Computed values

When monoclinic Mg₂Cd₂STe₃ (Cm) is calculated with DFT-PBEsol (remark: doubtful), the mean high-frequency relative permittivity is 6.633 and the polarization-averaged long-wavelength refractive index is 2.575. We ran r2SCAN+D3(BJ) on monoclinic Hf₂TaNbS₄Se₄ (C2/m) and found that its N(E) within ~0.4 eV of E_F is 0.401 states/eV per atom. When orthorhombic TaW₃Mo₄ (Pmmm) (on the lattice of TaNb3Mo4) is calculated with DFT-r2SCAN, the N(E) within ~0.2 eV of E_F is 0.490 states/eV per atom. We ran DFT (LDA) on orthorhombic cadmium metavanadate (CdV₂O₆) (Amm2) (remark: doubtful: it includes the strain energy of another functional's geometry) and found that its heat of formation is -2.3 eV/atom. When tetragonal Nb₃Si₂ (P4/mbm) is calculated with r2SCAN+D3(BJ), the heat of formation is -0.7 eV/atom. We ran HLE17 on orthorhombic Tl₂SCl₆ (Immm) (on the lattice of K2SCl6) and found that its calculated direct band gap is 2.472 eV. When hexagonal SrPdAg₄ (P6̄m2) (-2% biaxial strain in the (10-10) plane) is calculated with DFT-PBEsol (remark: without LO-TO splitting), the highest phonon wavenumber at q = 0 (without LO–TO splitting) is 224 cm-1. We ran DFT-PBEsol on trigonal CsScBiH (P3m1) (remark: doubtful) and found that its electron effective mass is 3.51 m0. We ran DFT-r2SCAN on Zr4GeSi (I422) and found that its mass density is 6.535 g cm⁻³, its average nearest-neighbor distance ⟨d_NN⟩ is 2.788 Å, its a-axis length is 6.648 Å, its c-axis lattice parameter is 5.354 Å and its Zr–neighbour distance averaged over the 15 closest atoms is 3.232 Å. We ran r2SCAN50 on triclinic Al₂AsPSe₆Te₂ (P1) and found that its calculated direct band gap is 3.421 eV. When tetragonal TiZn₂Si (P4/mmm) (+1% biaxial strain in the (001) plane) is calculated with HSEsol (remark: without LO-TO splitting), the highest phonon wavenumber at q = 0 (without LO–TO splitting) is 331 cm-1. When OsGa3 (P42/mnm) is calculated with DFT-HSE06, the calculated direct band gap is 1.486 eV. When CaMgO2 (Pmmn) is calculated with r2SCAN+D3(BJ)-ATM, the lowest zone-centre optic mode frequency (negative when imaginary) is 116.3 cm-1, the mean high-frequency relative permittivity is 3.370 and the polarization-averaged long-wavelength refractive index is 1.836. We ran DFT-PBEsol on tetragonal AgAlSiO₄ (I4̄) and found that its electron effective mass is 0.43 m0. When trigonal HfSn₄S₆Se₄ (P3m1) (-1.5% biaxial strain in the (0001) plane) is calculated with rVV10, the volume per atom is 24 Å3/atom. We ran r2SCAN+rVV10 on orthorhombic La₂PtAg₃ (Pmm2) and found that its N(E) within ~0.4 eV of E_F is 0.642 states/eV per atom.